Simulation summary

Q: What does r2SCAN give for a neutral missing O atom in SnZr3O8 (space group P-1) (O-rich)?
A: The defect formation energy is 4.3 eV.

Q: What does r2SCAN give for a neutral missing Au atom in In4Au3K (space group P4/mmm) (Au-rich)?
A: The defect formation energy is 0.9 eV.